- a-SiO2 (4.1 OH/nm²), C atom (in a molecule with no bond to the surface; bonded to H and 2 O) of intact adsorbed HCOOH, at a coverage of 0.69/nm²: r²SCAN on r²SCAN+rVV10 geometries (remark: one small patch, and a learned potential made the glass; the surface is metastable, as it has a lower form; less sure, as electrons probably drifted into a level that the hole pulls down) atoms-in-molecules (AIM) charge on C with the core vacancy present and its charge counted 0.56 e, screening electrons gained by the adsorbate with the core hole (Bader count, which overstates charge transfer) 0.15